Simulation summary

LaFeC2 (space group Cc) | r²SCAN | states at the Fermi level per eV per atom of its element (La 5d) 0.041 | states at the Fermi level per eV per atom of its element (La 4f) 0.010 | states at the Fermi level per eV per atom of its element (Fe 3d) 0.10 | states at the Fermi level per eV per atom of its element (C 2p) 0.020
CoIr<sub>5</sub>Rh<sub>6</sub> (space group Immm, no. 71) | r²SCAN | states at the Fermi level per eV per atom of its element (Co 3d) 1.16 | states at the Fermi level per eV per atom of its element (Rh 4d) 0.94 | states at the Fermi level per eV per atom of its element (Ir 5d) 1.06